First-principles data

When Zr2TiMoN4 (space group P2/m) (-1.5% biaxial strain in the (100) plane) is calculated with PET-MAD-S 1.6 (machine-learned potential), the total energy per atom referenced to zero strain is 5.302 meV atom⁻¹ and the mean in-plane stress (negative in compression) is -5.162 GPa.
When CuGaMgTe3 (space group Cm, no. 8) is calculated with PET-OMat-S+D3(BJ) (machine-learned potential), the frequency of the lowest Γ-point optical mode (negative values denote imaginary frequencies) is 39.48 cm^-1.
When 1T-tantalum ditelluride (space group P-3m1, no. 164) is calculated with LDA, the near-Fermi-level density of states (DOS, window half-width ≈ 0.2 eV) is 0.622 states/eV per atom and the average Fermi velocity is 4.887 10⁵ m/s.
We ran HSE06 on wurtzite manganese sulfide (at 1 gigapascals) (remark: not the ground state; doubtful) and found that its calculated VBM–CBM gap is 1.8 eV.